First-principles data

fluorinated ZnO(10-10) (wurtzite) with F at 11.9 per nm², surface Zn atom (bonded to 2 O and F, and to Cl of the adsorbate; 1.2 Å below the adsorbate-free surface's top heavy atom) beside reacted SiH2Cl2 (split into ClFH2Si (with F from the slab, with no bond to the surface) and Cl (on Zn)), adsorbed at a surface density of 0.75 × 10¹⁴ per cm²
functional: HSE06 ΔSCF on r2SCAN+rVV10 geometries
remark: its lab check passed, but had no case like this; the surface is metastable, as it has a lower form; other products may be lower
Zn 2p3/2 relative binding energy (substrate line set to zero): 0.32 eV